1. the aqueous oxidation of the Si-Si bond of SiH(SiH3)2-SiH3 (a cluster model of silicon) by H2O2 with HCl, 3 further explicit waters, etchant at 1 mol/L, its parts already together, one-step oxidation: r²SCAN-D4/SMD//B3LYP-D4 (remark: this method missed its lab check) Gibbs energy barrier at 25 °C (largest rise from the reactants or any minimum reached first) 91.9 kJ/mol, log10 of the Eyring rate per bond in s⁻¹ (25 °C, 1 mol/L of preassociated etchant) -3.3
2. cleavage of the Si–O bond by H3PO4 in water for the Si(OH)2F-OSiH3 cluster model of SiO2, 3 further explicit waters, etchant at 1 mol/L, an alternative to the lowest path found, associative path: PBE0-D3(BJ)/SMD//B3LYP-D4 (remark: this method missed its lab check) Gibbs energy barrier at 25 °C (largest rise from the reactants or any minimum reached first) 65.7 kJ/mol